Relaxed structures from a DFT study of Cd on In's site at the In core of the 90° Shockley partial in InP (F-43m)

They can include metastable forms and reference structures, such as a clean host or a free molecule. Learned potentials proposed many of the starting structures, and made any amorphous part.

The defect in the dipole's cell (CdIn287P288, charge +2, net moment 1 μB), relaxed in r2SCAN:
576
Lattice="20.4103 -20.5032 0.021 22.9027 20.5032 -0.0398 0 0 16.707" pbc="T T T"
P 11.418 -10.68 0.016
P 21.135 -7.263 0.008
P 28.301 -7.255 0.007
In 8.952 -6.405 0.008
In 23.543 -6.396 0.006
In 30.701 -6.42 0.028
P 30.78 -3.856 0.013
P 37.696 -3.922 -0.002
P 8.863 -3.843 0.001
P 16.47 -3.84 -0.003
P 23.687 -3.836 0.003
In 18.921 -2.986 0.005
In 26.094 -2.956 -0.005
P 19.309 -0.446 0.004
In 8.173 0.481 0.013
P 36.885 2.935 -0.013
P 22.058 2.987 -0.003
P 15.016 3.116 0.006
In 17.396 3.916 0.012
In 24.481 3.863 -0.008
P 24.594 6.417 -0.003
P 31.883 6.353 0.036
P 17.445 6.454 0.015
In 34.307 7.239 -0.012
In 12.667 7.288 -0.008
In 19.84 7.291 0.002
In 27.016 7.258 -0.001
P 12.652 9.819 -0.005
P 19.844 9.839 0.007
P 27.05 9.82 -0.009
In 15.05 10.647 0.04
In 22.241 10.696 -0.009
In 29.47 10.668 0.002
P 29.439 13.234 -0.024
P 22.187 13.254 -0.018
In 17.396 14.035 -0.003
In 24.591 14.102 -0.028
In 31.866 3.774 0.111
P 15.008 13.191 0.093
In 14.55 0.61 0.227
In 33.184 -3.081 0.29
P 33.934 -0.611 0.899
In 12.059 0.64 1.503
P 36.008 -0.625 1.736
In 12.672 -6.321 2.042
P 12.753 -3.729 1.96
P 30.042 -0.495 2.009
In 25.369 0.446 1.996
In 40.868 0.45 2.018
P 11.446 3.074 2.032
In 6.752 3.914 2.028
In 9.06 7.317 2.046
In 23.232 17.512 2.037
P 22.874 20.062 2.008
P 17.638 -17.506 2.078
In 20.048 -16.648 2.077
P 19.918 -14.095 2.085
P 27.088 -14.049 2.074
In 15.031 -13.271 2.092
In 22.321 -13.24 2.081
P 15.036 -10.689 2.09
P 22.286 -10.684 2.087
P 29.448 -10.654 2.087
In 31.86 -9.878 2.097
In 10.215 -9.789 2.11
In 17.463 -9.827 2.093
In 24.681 -9.813 2.091
P 17.513 -7.257 2.101
P 24.717 -7.26 2.092
P 31.844 -7.345 2.099
P 10.234 -7.199 2.094
In 19.941 -6.406 2.097
In 27.116 -6.413 2.09
P 27.221 -3.857 2.082
P 5.224 -3.829 2.09
P 20.089 -3.844 2.104
In 36.515 -3.137 2.101
In 7.646 -2.958 2.115
In 22.516 -2.967 2.087
In 29.618 -3.034 2.097
In 15.281 -2.946 2.074
P 22.92 -0.425 2.064
In 4.768 0.433 2.09
In 18.246 0.432 2.134
P 4.404 2.978 2.06
P 18.502 2.984 2.1
P 25.7 2.991 2.067
In 35.548 3.715 2.075
In 28.158 3.82 2.073
In 20.9 3.857 2.094
In 13.81 3.982 2.06
P 35.51 6.311 2.063
P 21.003 6.412 2.093
P 28.239 6.387 2.081
P 13.85 6.504 2.095
In 30.675 7.227 2.128
In 16.26 7.285 2.104
In 23.405 7.28 2.088
P 16.251 9.825 2.122
P 23.435 9.838 2.083
P 30.704 9.809 2.091
In 18.644 10.673 2.097
In 25.846 10.691 2.078
P 18.59 13.224 2.095
P 25.811 13.254 2.065
In 20.976 14.091 2.073
In 28.226 14.108 2.067
P 20.845 16.647 2.051
In 34.226 -6.527 2.227
P 7.237 -0.404 2.187
P 15.855 -0.444 2.159
P 33.035 2.881 2.249
P 34.165 -3.991 2.413
In 32.348 0.416 2.649
P 12.204 -0.414 3.888
P 39.575 -0.435 4.034
In 28.817 0.428 4.041
In 37.091 0.428 3.982
In 11.6 -2.921 4.102
P 3.549 -0.457 4.133
P 26.428 -0.436 4.136
In 1.138 0.436 4.128
P 14.914 2.986 4.135
P 36.858 2.971 4.143
P 7.92 3.138 4.142
In 39.297 3.84 4.12
In 10.303 3.991 4.114
P 10.263 6.516 4.132
P 29.502 13.296 4.15
P 24.442 16.645 4.131
In 19.641 17.529 4.126
P 21.237 -17.519 4.169
In 23.627 -16.65 4.169
P 16.279 -14.103 4.174
P 23.508 -14.101 4.174
In 18.699 -13.247 4.172
In 25.894 -13.233 4.173
P 11.423 -10.695 4.189
P 18.676 -10.686 4.177
P 25.852 -10.687 4.178
In 28.244 -9.85 4.178
In 13.834 -9.782 4.172
In 21.09 -9.831 4.177
P 21.135 -7.271 4.18
P 28.245 -7.314 4.181
P 13.862 -7.194 4.158
In 30.658 -6.581 4.193
In 16.312 -6.376 4.189
In 23.54 -6.399 4.178
In 9.024 -6.285 4.182
P 30.637 -4.061 4.17
P 37.706 -3.897 4.201
P 16.428 -3.808 4.204
P 23.677 -3.843 4.175
P 9.052 -3.671 4.175
In 3.941 -3.004 4.168
In 18.897 -2.971 4.19
In 26.084 -2.983 4.168
In 14.657 0.428 4.225
In 21.773 0.438 4.187
P 29.352 2.945 4.185
P 22.081 2.986 4.175
In 17.317 3.842 4.178
In 24.501 3.855 4.16
P 31.878 6.344 4.24
P 17.407 6.397 4.191
P 24.612 6.417 4.168
In 34.31 7.221 4.159
In 12.664 7.319 4.181
In 19.807 7.255 4.18
In 27.032 7.273 4.166
P 12.645 9.849 4.183
P 19.828 9.809 4.181
P 27.076 9.842 4.162
In 15.057 10.631 4.218
In 22.225 10.677 4.171
In 29.498 10.712 4.17
P 22.176 13.235 4.161
In 17.397 14.052 4.189
In 24.577 14.088 4.151
P 19.335 -0.436 4.252
In 8.267 0.631 4.281
In 31.848 3.765 4.332
P 15.028 13.166 4.268
In 32.923 -3.117 4.492
P 32.246 -0.63 5.129
In 10.959 0.64 5.807
P 30.167 -0.628 5.951
P 36.129 -0.498 6.129
In 40.814 0.435 6.129
P 5.207 -3.854 6.248
In 29.579 -3.121 6.243
In 7.624 -2.975 6.24
P 7.059 -0.455 6.231
In 4.656 0.438 6.229
P 4.397 2.987 6.236
P 11.43 3.096 6.2
In 28.123 3.849 6.247
In 13.849 3.887 6.244
P 35.56 6.399 6.249
In 9.062 7.311 6.23
In 25.844 10.675 6.25
P 25.803 13.238 6.237
In 20.972 14.093 6.245
In 28.217 14.088 6.233
P 20.834 16.652 6.218
In 23.22 17.516 6.214
P 22.844 20.066 6.159
P 17.609 -17.516 6.253
In 20.025 -16.658 6.257
P 19.905 -14.102 6.264
P 27.087 -14.053 6.269
In 15.074 -13.225 6.266
In 22.31 -13.247 6.266
P 15.052 -10.656 6.26
P 22.277 -10.69 6.269
P 29.449 -10.656 6.267
In 31.855 -9.856 6.296
In 10.217 -9.794 6.275
In 17.479 -9.818 6.266
In 24.673 -9.822 6.265
P 17.526 -7.256 6.265
P 24.703 -7.271 6.27
P 31.844 -7.322 6.304
P 10.231 -7.204 6.267
In 19.951 -6.406 6.27
In 27.104 -6.442 6.274
In 12.666 -6.32 6.265
P 27.185 -3.89 6.268
P 20.096 -3.849 6.27
P 12.732 -3.725 6.27
In 22.521 -2.975 6.267
In 36.509 -3.044 6.274
In 15.24 -2.924 6.309
P 22.924 -0.435 6.279
In 18.094 0.435 6.321
In 25.338 0.46 6.255
P 18.478 2.976 6.267
P 25.68 3.001 6.26
In 20.889 3.843 6.258
In 35.643 3.839 6.274
In 6.756 3.91 6.264
P 13.836 6.433 6.253
P 20.997 6.401 6.264
P 28.229 6.408 6.262
In 16.238 7.261 6.28
In 23.403 7.266 6.255
In 30.661 7.252 6.304
P 16.242 9.805 6.304
P 23.433 9.826 6.256
P 30.699 9.826 6.265
In 18.638 10.654 6.269
P 18.593 13.203 6.266
In 34.238 -6.517 6.372
P 15.615 -0.379 6.431
P 33.222 2.939 6.429
P 34.191 -3.976 6.487
In 33.847 0.464 6.818
P 10.52 -0.465 8.067
In 29.118 0.436 8.194
In 37.367 0.403 8.165
P 21.234 -17.521 8.342
In 25.894 -13.194 8.348
P 13.884 -7.223 8.339
P 8.858 -3.848 8.342
In 3.957 -3.003 8.341
In 26.094 -2.957 8.35
In 11.271 -2.946 8.264
P 3.531 -0.459 8.323
P 39.757 -0.452 8.27
P 26.627 -0.429 8.267
In 1.103 0.428 8.308
In 8.147 0.443 8.333
In 21.729 0.44 8.347
P 36.885 2.935 8.342
P 7.936 3.002 8.322
P 29.387 2.975 8.313
In 24.479 3.861 8.346
In 39.298 3.851 8.318
In 10.272 3.958 8.291
P 10.254 6.486 8.312
In 34.308 7.239 8.342
In 12.661 7.28 8.337
P 12.65 9.813 8.346
P 27.049 9.817 8.345
In 22.236 10.691 8.344
P 22.18 13.248 8.335
P 29.437 13.229 8.33
In 24.583 14.094 8.325
P 24.45 16.652 8.302
In 19.642 17.495 8.316
In 23.629 -16.657 8.354
P 16.283 -14.093 8.358
P 23.517 -14.1 8.351
In 18.703 -13.239 8.357
P 11.418 -10.68 8.37
P 18.675 -10.678 8.359
P 25.874 -10.648 8.353
In 13.839 -9.801 8.355
In 21.089 -9.824 8.359
In 28.275 -9.809 8.358
P 21.134 -7.264 8.362
P 28.302 -7.257 8.362
In 8.95 -6.407 8.355
In 16.329 -6.4 8.357
In 23.542 -6.396 8.36
In 30.701 -6.42 8.382
P 30.78 -3.856 8.366
P 37.695 -3.924 8.351
P 16.468 -3.841 8.359
P 23.687 -3.835 8.358
In 18.918 -2.988 8.363
P 19.308 -0.447 8.375
P 22.057 2.986 8.354
P 15.006 3.103 8.352
In 17.386 3.908 8.359
P 17.44 6.447 8.366
P 24.593 6.415 8.351
P 31.883 6.353 8.389
In 19.835 7.285 8.354
In 27.015 7.256 8.353
P 19.84 9.834 8.36
In 15.047 10.643 8.391
In 29.469 10.664 8.355
P 15.007 13.188 8.445
In 17.395 14.033 8.35
In 31.867 3.774 8.464
In 33.185 -3.081 8.643
In 14.544 0.596 8.577
P 33.936 -0.611 9.254
In 12.021 0.666 9.783
P 36.01 -0.626 10.091
P 12.727 -3.696 10.316
P 11.45 3.094 10.348
P 17.637 -17.508 10.434
In 20.047 -16.65 10.437
P 19.919 -14.097 10.44
P 27.086 -14.051 10.423
In 15.031 -13.271 10.447
In 22.323 -13.243 10.441
P 15.036 -10.689 10.445
P 22.287 -10.686 10.442
P 29.451 -10.668 10.443
In 31.859 -9.881 10.449
In 17.463 -9.828 10.449
In 24.682 -9.815 10.444
P 24.718 -7.262 10.445
P 10.23 -7.196 10.446
In 27.116 -6.414 10.445
In 12.66 -6.296 10.397
P 5.198 -3.859 10.442
P 27.222 -3.858 10.435
In 7.615 -2.986 10.447
In 22.516 -2.969 10.442
In 15.264 -2.949 10.43
P 7.145 -0.473 10.424
P 30.043 -0.495 10.362
P 22.922 -0.427 10.422
In 4.724 0.405 10.4
In 25.37 0.446 10.351
In 40.868 0.447 10.38
P 4.414 2.964 10.411
P 25.7 2.99 10.421
In 35.548 3.715 10.429
In 28.158 3.819 10.427
In 6.767 3.911 10.399
In 20.891 3.852 10.448
In 13.813 3.989 10.402
P 35.51 6.312 10.418
P 20.996 6.407 10.446
P 28.239 6.386 10.435
P 13.85 6.509 10.443
In 9.064 7.299 10.405
In 23.4 7.273 10.441
P 23.428 9.83 10.436
P 30.704 9.809 10.444
In 25.839 10.679 10.432
P 18.588 13.223 10.448
P 25.798 13.239 10.418
In 20.975 14.089 10.427
In 28.211 14.087 10.42
P 20.843 16.645 10.405
In 23.229 17.51 10.392
P 22.874 20.061 10.377
In 10.214 -9.785 10.462
P 17.513 -7.259 10.457
P 31.844 -7.348 10.451
In 19.941 -6.408 10.452
P 20.089 -3.845 10.46
In 36.516 -3.138 10.455
In 29.618 -3.035 10.45
P 15.827 -0.446 10.527
In 18.224 0.429 10.497
P 18.49 2.98 10.453
In 30.674 7.227 10.482
In 16.26 7.286 10.455
P 16.25 9.825 10.474
In 18.643 10.673 10.45
In 34.226 -6.529 10.58
P 33.035 2.882 10.603
P 34.166 -3.992 10.766
In 32.349 0.416 11.002
P 12.055 -0.356 12.261
In 37.094 0.428 12.338
P 39.579 -0.435 12.396
In 28.819 0.428 12.394
In 10.318 3.954 12.443
P 21.245 -17.523 12.524
In 23.642 -16.667 12.523
P 16.281 -14.105 12.528
P 23.514 -14.113 12.528
In 18.701 -13.249 12.527
In 25.896 -13.234 12.524
P 11.421 -10.691 12.543
P 18.678 -10.688 12.531
P 25.853 -10.688 12.531
In 28.247 -9.855 12.53
In 13.831 -9.777 12.523
In 21.091 -9.833 12.531
P 21.137 -7.273 12.534
P 28.246 -7.319 12.535
P 13.858 -7.187 12.506
In 30.659 -6.582 12.546
In 16.31 -6.375 12.543
In 23.541 -6.402 12.532
In 9.016 -6.285 12.533
P 30.638 -4.062 12.523
P 23.679 -3.846 12.528
P 9.026 -3.679 12.52
In 3.939 -3.005 12.522
In 18.893 -2.972 12.543
In 26.085 -2.983 12.521
In 11.56 -2.896 12.463
P 3.573 -0.455 12.504
P 26.43 -0.437 12.49
In 1.159 0.431 12.494
In 21.768 0.436 12.54
Cd 7.886 0.664 12.503
P 29.352 2.945 12.538
P 14.897 2.989 12.488
P 22.076 2.985 12.528
P 36.859 2.97 12.497
P 7.95 3.142 12.495
In 17.308 3.838 12.53
In 39.298 3.838 12.476
In 24.498 3.853 12.513
P 17.403 6.394 12.543
P 24.609 6.414 12.521
P 10.275 6.489 12.49
In 34.309 7.224 12.512
In 12.664 7.32 12.53
In 19.804 7.253 12.533
In 27.03 7.269 12.52
P 19.827 9.807 12.534
P 27.073 9.838 12.515
P 12.645 9.851 12.535
In 22.223 10.675 12.525
In 29.495 10.707 12.524
P 22.174 13.233 12.515
P 29.497 13.289 12.503
In 17.398 14.052 12.542
In 24.575 14.086 12.505
P 24.44 16.643 12.485
In 19.643 17.529 12.482
P 37.708 -3.897 12.556
P 16.422 -3.807 12.556
P 19.327 -0.436 12.607
In 14.585 0.43 12.56
P 31.878 6.345 12.594
In 15.057 10.632 12.571
P 15.029 13.167 12.622
In 31.849 3.766 12.685
In 32.924 -3.118 12.845
P 32.246 -0.631 13.482
P 30.167 -0.628 14.305
In 11.316 0.659 14.422
P 36.127 -0.499 14.483
In 40.829 0.436 14.488
P 22.863 20.069 14.526
P 17.614 -17.516 14.607
In 20.031 -16.661 14.608
P 19.909 -14.105 14.618
P 27.089 -14.042 14.626
In 22.315 -13.251 14.616
In 15.073 -13.225 14.617
P 15.052 -10.656 14.608
P 22.279 -10.694 14.622
P 29.453 -10.662 14.619
In 31.856 -9.856 14.649
In 10.215 -9.79 14.629
In 17.479 -9.819 14.617
In 24.674 -9.824 14.618
P 17.527 -7.257 14.616
P 24.704 -7.272 14.623
P 10.226 -7.2 14.621
In 19.952 -6.407 14.621
In 27.105 -6.442 14.625
In 12.662 -6.32 14.613
P 5.21 -3.854 14.601
P 27.185 -3.89 14.621
P 20.097 -3.85 14.62
P 12.726 -3.722 14.611
In 29.579 -3.121 14.596
In 7.627 -2.97 14.6
In 22.522 -2.977 14.619
In 36.509 -3.044 14.628
P 7.166 -0.451 14.619
P 22.926 -0.436 14.628
In 4.742 0.41 14.594
In 25.339 0.46 14.607
P 4.424 2.968 14.587
P 18.472 2.978 14.62
P 25.68 3.001 14.613
P 11.449 3.145 14.582
In 20.885 3.843 14.61
In 28.123 3.85 14.6
In 35.643 3.84 14.627
In 6.773 3.923 14.589
In 13.881 3.922 14.606
P 20.996 6.401 14.618
P 28.228 6.408 14.616
P 35.56 6.399 14.602
P 13.843 6.458 14.608
In 9.068 7.303 14.578
In 16.248 7.272 14.635
In 23.402 7.266 14.608
P 23.432 9.826 14.61
P 30.698 9.826 14.62
In 18.642 10.659 14.623
In 25.844 10.676 14.603
P 18.596 13.208 14.621
P 25.804 13.238 14.591
In 20.975 14.096 14.599
In 28.218 14.09 14.584
P 20.839 16.655 14.574
In 23.227 17.519 14.57
P 31.845 -7.321 14.658
In 34.238 -6.517 14.725
In 15.234 -2.919 14.659
In 18.073 0.438 14.667
In 30.661 7.253 14.658
P 16.246 9.814 14.658
P 34.191 -3.976 14.84
P 15.583 -0.367 14.765
P 33.222 2.94 14.783
In 33.846 0.465 15.171
P 10.541 -0.494 16.512
In 29.118 0.436 16.548
In 37.366 0.404 16.516
In 11.291 -2.989 16.632
P 39.755 -0.452 16.62
P 26.627 -0.429 16.62
P 21.244 -17.522 16.694
In 23.639 -16.66 16.688
P 16.283 -14.092 16.709
P 23.521 -14.103 16.703
In 18.703 -13.239 16.708
In 25.894 -13.191 16.703
P 18.675 -10.678 16.711
P 25.875 -10.646 16.709
In 13.84 -9.806 16.704
In 21.089 -9.824 16.709
In 28.275 -9.805 16.705
P 13.887 -7.229 16.683
In 16.329 -6.4 16.706
In 3.971 -2.992 16.695
P 3.593 -0.442 16.7
In 1.146 0.429 16.667
In 21.731 0.442 16.693
P 7.944 3.028 16.671
P 29.387 2.975 16.666
In 39.299 3.852 16.669
In 10.285 3.971 16.693
P 10.259 6.495 16.671
P 24.463 16.661 16.658
In 19.643 17.496 16.669
